First-principles data

According to DFT (r2SCAN), MAX-phase GaV$_2$N has a V/N of 11.7 Å3/atom.